Calculated properties

formula & space group & case & theory & density of states within about 0.4 eV of the Fermi level [states/eV per atom] & mean in-plane stress, positive in tension [GPa] \\
\hline
orthorhombic Ba$_{6}$SrCa$_{2}$Zn$_{3}$ & Cmm2, orthorhombic & +1.5% biaxial strain in the (001) plane & r²SCAN & 1.137 & 0.443 \\